| Compound | Space group | Method | Result | experiment |
|---|---|---|---|---|
| zinc-blende ZnSe | F-43m | an independent-particle absorption spectrum (r2SCAN+rVV10, shifted to G0W0's gap) | Abbe number 13.2; photon energy at which absorption reaches 1 per μm 2.84 eV; long-wave birefringence by independent particles 0.000; spread of the onset of absorption between polarisations 0.00 eV; long-wave refractive index by independent particles 2.41; electronic permittivity by independent particles 5.83 | refractive index = 2.66 (zincblende, wavelength within 546-633 nm), electronic permittivity = 6.1 (300 K) |
| CaSn(BO3)2 | R-3 | r2SCAN with independent particles and HSE06's gap | Abbe number 61.8; spread of the onset of absorption between polarisations 0.70 eV; electronic permittivity by independent particles 2.95; limiting solar efficiency of a film 500 nm thick 0.0 %; absorption coefficient at 589 nm 0.00 per μm | - |
| manganese metagermanate ilmenite | - | r2SCAN with independent particles and HSE06's gap | Abbe number 38.0; spread of the onset of absorption between polarisations 0.38 eV; electronic permittivity by independent particles 3.78; limiting solar efficiency of a film 30 nm thick 0.0 %; absorption coefficient at 589 nm 0.00 per μm | - |
| LiBiSi2O6 | C2/c | r2SCAN with independent particles and HSE06's gap | Abbe number 40.9; spread of the onset of absorption between polarisations 0.57 eV; electronic permittivity by independent particles 3.35; limiting solar efficiency of a film 500 nm thick 0.0 %; absorption coefficient at 589 nm 0.00 per μm | - |